First-principles data

a collision-limit estimate on r2SCAN-D4//PBE0-D3(BJ) run on the gas-phase reaction MgCpMe → MgCp + Me (remark: not checked against measurements) finished: log10 of an upper bound on the high-pressure rate constant in s⁻¹ (200 °C) = -9.9, log10 of an upper bound on the high-pressure rate constant in s⁻¹ (300 °C) = -5.2, log10 of an upper bound on the high-pressure rate constant in s⁻¹ (400 °C) = -1.8
a collision-limit estimate on ωB97M(2)//PBE0-D3(BJ) run on the gas-phase reaction Ir(C5Me5)(CO)2 → Ir(CO)2 + C5Me5 (remark: not checked against measurements; far from the other functionals; spin-orbit coupling is treated only roughly) finished: log10 of an upper bound on the high-pressure rate constant in s⁻¹ (200 °C) = -28.4, log10 of an upper bound on the high-pressure rate constant in s⁻¹ (300 °C) = -20.2, log10 of an upper bound on the high-pressure rate constant in s⁻¹ (400 °C) = -14.4